Simulation summary

Within r²SCAN+rVV10, H₂S adsorbed on the clean TaC(100) surface (coverage 0.78 per nm², intact) is found to have a shortest bond from adsorbate S to surface Ta of 2.70 Å and a largest change in S-H bond length on adsorption of 0.008 Å.